Calculated properties

crystal & space group & system & functional & remark & result \\
\hline
amorphous Ga-Zn oxide (Ga:Zn = 2:1) & - & Ga atom (bonded to 4 O; 2.81 Å from the defect) at an O vacancy holding two H (charge 0; as two H on metals; the missing O was bonded to 2 Ga and 1 Zn; nearest metals Ga at 1.7 Å, Zn at 1.8 Å, Ga at 2.1 Å, Ga at 3.0 Å and Ga at 3.3 Å) & LAK on r2SCAN geometries & such values missed their lab check; a learned potential made the glass; the sign means little, as η is near 1 & C_Q (e²qQ/h) of ⁷¹Ga 15.2 MHz \\
zinc-blende GaP & F-43m & Ga on P's site, charge -1, spin 1/2, about Cs symmetry, nucleus: Ga with 1 Ga at 2.35 Å and 3 P at 2.37 to 2.38 Å, 2.35 Å from the atom with the most spin & HSE06 & the isotropic part lacks core polarization & ⁶⁹Ga isotropic hyperfine coupling -56.1 MHz; b(⁶⁹Ga) (axial hf term, A∥ = a + 2b) -0.93 MHz \\
gaseous RuMe3 & - & name: trimethylruthenium & binary-encounter-Bethe (BEB) theory on G0W0 levels//ωB97X-D3(BJ) & not checked against measurements & total electron ionization cross section at 50 eV 17.4 Å²; total electron ionization cross section at 70 eV 18.0 Å²; total electron ionization cross section at 100 eV 17.3 Å²; total electron ionization cross section at 200 eV 13.6 Å²; total electron ionization cross section at 500 eV 7.94 Å²; total electron ionization cross section at 1000 eV 4.80 Å² \\
CuAl$_2$ & I4/mcm & Cl-O pair (Cl off-centre on a vacant Al site and interstitial O), θ phase structure, 96-site supercell, 4.26 Å apart, sharing no host neighbours, Cl beside 3 Al, O beside 4 Al & RPBE on rescaled r2SCAN geometries & not checked against measurements; the lone Cl has another site of nearly the same energy; may include binding to the vacancy beside Cl & binding energy E$_b$ (positive values indicate an attractive interaction) 0.169 eV \\